Calculated properties

r²SCAN+rVV10 run on orthorhombic Rb₂Ga₂P₂S₉ (#31) finished: S 3p orbital occupancy per atom = 4.6, sulfur 3p band centre (filled states only, valence band top at zero) = -2.18 eV